Simulation summary

The (010) facet of Fe₂P₂O₇ (iron(II) pyrophosphate) [No. 12] (8.0 Å film) was studied in r2SCAN, where its ionisation energy equals 4.22 eV. The (100) facet of Cd₅S₄Se [No. 82] (4.6 Å film) was studied in r2SCAN+rVV10, where its ionisation energy equals 6.31 eV. The (100) facet of Sr₂TeH₂ [No. 139] (12.3 Å film) was studied in PBEsol+D3, where its ionisation energy equals 2.41 eV. Within r2SCAN, the (100) facet of CdHg₂Te₃ [No. 119] (6.9 Å film) is found to have an ionisation energy of 5.20 eV.